CH4N2Se in Pmc21 by rVV10 => theoretical bandgap energy 2.63 eV
C10H8Br2F2Sb2Pt in P-1, -1% biaxial strain in the (100) plane by HSE06+D3 => theoretical bandgap energy 0.95 eV
Y6In3O2 in I4/mmm, under biaxial strain of +2.4% in the (001) plane, other dimensions fixed by GGA-PBEsol => theoretical bandgap energy 0.00 eV
BaSrCa4O6 in C2/m by r²SCAN => theoretical bandgap energy 3.36 eV
MgInSnSb in P4mm, uniaxial [001] strain of +1.5% by HSE => theoretical bandgap energy 0.00 eV
MgYCu2 in Fm-3m by PBEsol+U+SOC => theoretical bandgap energy 0.00 eV
Ba2MnO3 in P-3m1, at p = 8 GPa by GGA-PBEsol (remark: doubtful: two programs disagree under PBEsol) => theoretical bandgap energy 0.00 eV
PbSrSc4O8 in P-31m by r²SCAN => theoretical bandgap energy 3.55 eV
Pb2ZnHgTe4 in P2/m by GAM => theoretical bandgap energy 0.00 eV
C8H6S2 in P21/c by SCC-DFTB+LJ (tight binding) => theoretical bandgap energy 2.69 eV
Fe2TeS6 in P42/mnm, at 5 GPa by r²SCAN => theoretical bandgap energy 0.00 eV
W2VS4Te2 in P3m1 by PBEsol+SOC => theoretical bandgap energy 0.00 eV
Cu3SbTe4 in C2/m by HSE => theoretical bandgap energy 0.00 eV
ordered In0.6Ga0.4P in C2 by HSE => theoretical bandgap energy 1.84 eV
B3AlN4 in Amm2 by DFT-LDA => theoretical bandgap energy 3.22 eV
Ag8Co in I4/mmm by PBEsol+SOC (remark: not the ground state) => theoretical bandgap energy 0.00 eV
La2Pd2Au3 in C2/m, (010) biaxial strain, ε = +1.5% by rMS-RPBEl => theoretical bandgap energy 0.00 eV
FeRhPt4 in Amm2, cell parameters taken from FeRhNi4 by DFT-LDA => theoretical bandgap energy 0.00 eV
Sn2HfPbO6 in P4mm by GW (G₀W₀@r²SCAN) => theoretical bandgap energy 2.82 eV
KRhSe2 in R-3m by DSH => theoretical bandgap energy 2.00 eV
CS2 in Cmce by rVV10 => theoretical bandgap energy 2.67 eV
ordered Hf0.25Zr0.75Sb0.5P0.5 in P3m1, (10-10) biaxial strain, ε = -1.5% by HSE => theoretical bandgap energy 0.00 eV
Cd3PbS2Te2 in Pm by r²SCAN => theoretical bandgap energy 0.34 eV
W2RuCo2Si4 in P3m1 by HSE => theoretical bandgap energy 0.55 eV
Cu2In2S3Te in C2, at 4 GPa by HSE => theoretical bandgap energy 1.31 eV
Rb2CdPb in Cmcm by HSE => theoretical bandgap energy 0.47 eV
B1 yttrium nitride, (110) biaxial strain, ε = -0.8% by revM06 => theoretical bandgap energy 2.69 eV; vs measured: unstrained YN (Fm-3m): band gap = 1.5 eV
Be2ZnCd2SSe4 in Cm, P1 order with 50% unlike pairs by HSE => theoretical bandgap energy 2.64 eV
HfZr2CrC4 in P-1, P-1 order by GGA-PBEsol => theoretical bandgap energy 0.00 eV
CuPTe3 in P42/mnm, -0.75% biaxial strain in the (001) plane by HSE => theoretical bandgap energy 0.00 eV
NbV3Ge8 in Immm by r²SCAN => theoretical bandgap energy 0.00 eV
NiAs-type aluminum phosphide, (11-20) biaxial strain, ε = -2.25% by MN15-L => theoretical bandgap energy 0.00 eV; vs measured: unstrained AlP (F-43m): band gap = 2.52 eV (0 K, indirect)